{"compound": "C16H18NO3P", "space_group": "P-1", "method": "r²SCAN+rVV10", "calculated band gap [eV]": 4.35}
{"compound": "BaCe(AsO4)2", "space_group": "P-3", "method": "HSE06", "calculated band gap [eV]": 3.39}
{"compound": "monoclinic NH4Y(SO4)2·H2O", "space_group": "P2_1/c", "method": "r2SCAN", "calculated band gap [eV]": 6.40}
{"compound": "tetragonal AuPt2Ca5", "space_group": "I4/mcm", "method": "r2SCAN", "calculated band gap [eV]": 0.00}